Simulation summary

orthorhombic In3B2SbAs4 (space group Imm2, orthorhombic) (uniaxial strain ∥ [100]: -2.4%) was studied in GGA-PBEsol, where its D(E) averaged from about 0.2 eV below to about 0.2 eV above E_F equals 0.160 states/eV per atom and its axial stress under uniaxial loading (tensile positive) equals -1.932 GPa. In the lab, unstrained HgTe (F-43m) shows a density of 8.08 g/cm³ (single crystal, 298 K). trigonal HgTe (space group P3221, trigonal) (uniaxial strain ∥ [0001]: -2.4%) was studied in HSE06 hybrid DFT, where its a-axis length equals 4.764 angstrom, its length of lattice vector c equals 10.09 angstrom, its crystallographic density D_x equals 8.239 g/cm3, its mean nearest-neighbour (NN) spacing equals 2.698 angstrom, its shortest center-to-vertex distance in the Hg coordination polyhedron equals 2.698 angstrom and its largest Hg–ligand distance in the first coordination shell equals 2.698 angstrom. Within GGA-PBEsol, cubic NbRh7 (space group Fm-3m, cubic) is found to have an a-axis length of 7.633 angstrom, a crystallographic density D_x of 12.15 g/cm3 and a mean nearest-neighbour (NN) spacing of 2.699 angstrom. Within GGA-PBEsol, MgScAlHfO6 (space group R3) (remark: without LO-TO splitting) is found to have an ω_max(Γ) of 682 cm^-1.